Calculated properties

compound, symmetry, system, theory, remark, result
α-TiCl3, R-3, "sheet, 2 layers", PBE+D3(BJ), -, average nearest-neighbor distance 2.413 Å; thickness d from the bottommost to the topmost atom 8.713 Å; average interlayer spacing 5.896 Å
pyrite iron(II) disulfide, "Pa3̄, cubic", "(001) facet, film thickness 5.3 Å", LDA, doubtful, average nearest-neighbor distance 2.142 Å; distance between the top and bottom atomic planes of the slab 3.803 Å; smallest interatomic separation 2.137 Å